Calculated properties

Calculations on Pt₂Co₅Mn [I4/mmm, #139] with DFT-r2SCAN yield a ν (Hill average) of 0.289, a polycrystalline longitudinal sound velocity of 5.139 km/s, a transverse acoustic velocity vT in polycrystalline form of 2.798 km/s and a Debye temperature from elastic wave velocities of 399.3 K.
Calculations on AgAl₄LaS₈ [R3m, #160] with PET-OMat-S (machine-learned potential) (remark: without LO-TO splitting) yield a highest optical phonon frequency at Γ of 447 cm⁻¹.
With DFT-r2SCAN, we obtain for AlTa [P4/nmm, #129] a resistivity ρ at 300 K of 21.0 μΩ-cm. Measurements on AlTa (phase not stated) find a resistivity of 27 μΩ cm.
Calculations on Mo₂N (dimolybdenum nitride) [R3̄m, #166] with PBEsol+U+SOC yield a density of states within about 0.2 eV of the Fermi energy of 0.566 states/eV per atom.
With DFT-r2SCAN, we obtain for InPOS₃ [P1, #1] a CBM effective mass of 0.50 m_0.
Calculations on GeSi3 [P2/m] (-1.5% biaxial strain in the (010) plane, other dimensions held) with GFN1-xTB (tight binding) yield an E_strained − E_unstrained of 6.484 meV/atom and an average in-plane stress (σxx + σyy)/2 (tensile > 0) of -3.180 GPa.
Calculations on RhCoNb₁₀ [C2/m, #12] with vdW-DF3-opt2 (remark: doubtful: it includes the strain energy of another functional's geometry) yield an excess enthalpy over a mechanical mixture of Cmmm Nb₅Rh and Cmmm Nb₅Co of 3.350 meV/atom.
Calculations on AlCu₂Si₂ [P3̄m1, #164] with MACE-MPA-0 (machine-learned potential) (remark: without LO-TO splitting) yield a highest optical phonon frequency at Γ of 267 cm⁻¹.
With PET-OMAD-S (machine-learned potential), we obtain for ordered Sc₀.₅Ga₀.₅N [P2/m, #10] (-2.4% biaxial strain in the (100) plane) a lowest zone-center optical phonon frequency (negative if imaginary) of 103.8 cm⁻¹.
Calculations on AlBaSiN₃ [P2₁, #4] with DFT-r2SCAN yield a calculated band gap of 3.42 eV.
With BEEF-vdW, we obtain for Bi₂In₂Se₅ [P3̄m1, #164] a volume per atom of 29.6 A^3/atom.
Calculations on MoCs₂OF₅ [I4mm, #107] with DD-r2SCANH yield a calculated band gap of 6.86 eV.
Calculations on YTiGe [P4/nmm] with PET-OMat-S (machine-learned potential) yield a lowest zone-center optical phonon frequency (negative if imaginary) of 105.8 cm⁻¹.
Calculations on Au₃Ag₂Ca [R3m, #160] with DFT-PBEsol yield an E_f of -0.36 eV per atom.
Calculations on B4N2PAs [R3m] (-0.5% uniaxial strain along [0001]) with GFN1-xTB (tight binding) yield an E_strained − E_unstrained of 0.387 meV/atom and a uniaxial normal stress (compression negative) of -2.682 GPa.
Calculations on AlGa₂AsSb₂ [I4̄m2, #119] (-1% uniaxial strain along [110]) with DFT (LDA) yield a volume per atom of 20.9 A^3/atom.
With DFT-r2SCAN, we obtain for stannite-type CdCu₂GeTe₄ a calculated density of 5.958 g cm⁻³, an average nearest-neighbor distance of 2.614 Å, a lattice parameter a of 6.182 Å, a unit cell dimension c of 12.00 Å and an avg. NN distance at the Cd site (4 neighbors) of 2.840 Å. When CdCu2GeTe4 (I-42m) is measured, the density is 6.12 g/cm³ (stannite, 300 K, X-ray) and a = 6.121, c = 11.913 Å (stannite, 300 K).
With SevenNet-l3i5+D3(BJ) (machine-learned potential), we obtain for MgCaRb₂F₆ [Fm3̄m, #225] (remark: without LO-TO splitting) a highest optical phonon frequency at Γ of 473 cm⁻¹.
With DFT-HSE06, we obtain for AlW₃Nb₂ [R3̄m, #166] (on the lattice of Nb2V3Al) a calculated band gap of 0.00 eV.
With DFT-r2SCAN, we obtain for Re3Si4 [I4/mmm] (at 4 GPa) (remark: without LO-TO splitting) a highest optical phonon frequency at Γ of 447 cm⁻¹.
With PET-OMat-S (machine-learned potential), we obtain for ordered Na₀.₅Li₀.₅BeBi [P3̄m1, #164] a lowest zone-center optical phonon frequency (negative if imaginary) of 20.61 cm⁻¹.
Calculations on AlBAs₂ [R3m, #160] (at 5 GPa) with DFT-HSE06 yield a calculated Eg (direct) of 1.481 eV.
Calculations on CoW₂ [Fmmm, #69] with PET-OMAD-S (machine-learned potential) yield a Voigt–Reuss–Hill shear modulus of 116.7 GPa, a Hill-averaged Young's modulus of 309.4 GPa, a ν (Hill average) of 0.325, a polycrystalline longitudinal sound velocity of 5.133 km/s, a transverse acoustic velocity vT in polycrystalline form of 2.612 km/s and a Debye temperature from elastic wave velocities of 363.3 K.
Calculations on ordered InSe₀.₇₅S₀.₂₅ [R3m, #160] (+2% biaxial strain in the (0001) plane) with HSE06+D3(BJ) yield a lowest zone-center optical phonon frequency (negative if imaginary) of 23.88 cm⁻¹.